crystal, symmetry, method, result
ordered Y3Al0.5Ga0.5N, Fm-3m, HSE06, "average DOS within approximately ±0.4 eV of the Fermi level 0.338 states/eV per atom; modulus of rigidity (Hill average) 73.22 GPa; E_Hill 174.6 GPa; maximum zone-centre phonon frequency ω_max of the modelled cell 440.1 cm⁻¹; E_mix (ref. Y3GaN and Y3AlN, both Pm-3m) 0.213 meV per atom; ν_H 0.192"
Cu3O5Sr2, Cmmm, r²SCAN, average DOS within approximately ±0.4 eV of the Fermi level 0.257 states/eV per atom